Computed values

Within r2SCAN, Al₃Pt₃Pd₂ in No. 71 is found to have a Vzz(Pd) of -4.94 ×10²¹ V/m², an electric field gradient asymmetry η at the palladium nucleus of 0.71, a magnitude of e²qQ/h at the Pd site of 78.8 MHz and a highest Pd NQR frequency of 21.9 MHz.

Within r²SCAN+rVV10, BiSnHf in No. 129 is found to have a DOS-weighted average of E − EF over occupied Bi 6s states of -10.81 eV, an occupation n_6p per Bi atom of 3.4 and a DOS-weighted average of E − EF over occupied Bi 6p states of -2.54 eV.

TiMgNaCl₆ in No. 15 was studied in r²SCAN+U, where its absolute difference between majority- and minority-spin VBM energies equals 1.69 eV and its opposite-spin conduction band edge above the CBM equals 0.65 eV.

Ruddlesden-Popper Ba2ZrO4 in I4/mmm was studied in HSE06, where its calculated band-gap energy equals 4.61 eV.

ZnCa₂Si₃ in No. 69 was studied in r2SCAN, where its B0 equals 68 GPa.

Within r2SCAN, Ga₄AuPtSr₂ in No. 38 is found to have a PDOS(EF) of strontium 4d orbitals per eV per atom of Sr of 0.39, a PDOS(EF) of platinum 5d orbitals per eV per atom of Pt of 0.23, a PDOS(EF) of gold 5d orbitals per eV per atom of Au of 0.089, a PDOS(EF) of gallium 4s orbitals per eV per atom of Ga of 0.051 and a PDOS(EF) of gallium 4p orbitals per eV per atom of Ga of 0.40.

TaCrO₅ in No. 62 was studied in r²SCAN+U, where its mean atomic volume equals 16.2 Å³ per atom.

Within r²SCAN+rVV10, LaKS₂ in No. 166 is found to have a B0 of 42 GPa.

Within r²SCAN+rVV10, Ag₂CeBaCl₈ in No. 2 is found to have an energy above the ground-state hull of 70 meV/atom, an E_coh of 3.83 eV atom⁻¹ and a theoretical density of 4.07 g/cm³.

InAuPtMg in No. 99 was studied in r2SCAN, where its real part of the dielectric constant at a wavelength of 633 nm equals -13 and its ε2 at 633 nm equals 18.

Within r2SCAN, LaMg5 in Cmmm is found to have a Mg–Mg nearest-neighbor distance of 3.05 Å and a La–Mg nearest-neighbor distance of 3.31 Å.

Within r2SCAN, Y2CF2 in P-3m1 is found to have a Pugh's ductility index (B/G) of 1.66, a vl of 6.60 km s⁻¹, a transverse wave speed cT of 3.81 km s⁻¹, a mean sound velocity vm of 4.23 km s⁻¹, a Debye characteristic temperature of 515 K and an amorphous limit of the lattice thermal conductivity of 1.3 W/mK.

Within r2SCAN, LiSCN in No. 62 is found to have a hole effective mass along b of 0.54 m0, a c-axis hole mass mh,c of 3.2 m0 and an effective hole mass parallel to a of 5.4 m0.

Within r2SCAN, NiCu3 in Cmmm is found to have an average spin moment per Ni atom including induced moments of 0.31 μ_B.

Within r2SCAN, ZnRhGe in No. 139 is found to have an occupation n_4d per Rh atom of 8.5, a DOS-weighted average of E − EF over occupied Rh 4d states of -3.14 eV, an occupation n_3d per Zn atom of 10, a DOS-weighted average of E − EF over occupied Zn 3d states of -7.75 eV, an occupation n_4s per Ge atom of 1.4 and a DOS-weighted average of E − EF over occupied Ge 4s states of -9.46 eV.

RuFeSi₂ in No. 123 was studied in r2SCAN, where its Fe–Si nearest-neighbor distance equals 2.41 Å and its Ru–Si nearest-neighbor distance equals 2.50 Å.

Within HSE06, Ca₃Cu₃As₄O₁₆ in No. 5 is found to have a calculated band-gap energy of 3.79 eV.

La₄ON₂ in No. 166 was studied in r²SCAN+rVV10, where its average QTAIM atomic volume of La equals 25.4 Å3, its average QTAIM atomic volume of O equals 14.2 Å3 and its average QTAIM atomic volume of N equals 16.3 Å3.

MgPbNaCl₆ in No. 163 was studied in r²SCAN+rVV10, where its electron band mass equals 2.40 m0.

SnPd₂Mg₂ in No. 127 was studied in r2SCAN, where its occupation n_4d per Pd atom equals 9.6, its DOS-weighted average of E − EF over occupied Pd 4d states equals -3.22 eV, its occupation n_5s per Sn atom equals 1.6, its DOS-weighted average of E − EF over occupied Sn 5s states equals -7.45 eV, its occupation n_5p per Sn atom equals 3.1 and its DOS-weighted average of E − EF over occupied Sn 5p states equals -3.17 eV.

Within r²SCAN+U, Fe₅CuO₈ in No. 216 is found to have a Fe–O nearest-neighbor distance of 1.92 Å and a Cu–O nearest-neighbor distance of 1.98 Å.

Within r2SCAN, AlAu₃Ag₇ in No. 156 is found to have a reflectance at 450 nm of 65 %, a reflectance at 550 nm of 80 %, a reflectance at 633 nm of 84 % and a reflectance at 650 nm of 85 %.

TaAlO₄ in No. 30 was studied in r2SCAN, where its Vzz(Al) equals -1.21 ×10²¹ V/m², its electric field gradient asymmetry η at the aluminum nucleus equals 0.50, its magnitude of e²qQ/h at the Al site equals 4.30 MHz, its highest Al NQR frequency equals 1.24 MHz, its Vzz(Ta) equals 31.9 ×10²¹ V/m² and its electric field gradient asymmetry η at the tantalum nucleus equals 0.09.

Ni₆Ca₂BP in No. 166 was studied in r2SCAN, where its Ni–B nearest-neighbor distance equals 1.96 Å, its Ni–P nearest-neighbor distance equals 2.25 Å and its Ca–Ni nearest-neighbor distance equals 2.91 Å.